Computed values

HSE06 hybrid DFT run on Ca2Mg2SeS3 in Amm2 (remark: doubtful: the cell and its end members may not have kept one structure) finished: CaMgS2–CaMgSe2 mixing energy (Cmcm endmembers as reference) = 9.605 meV atom⁻¹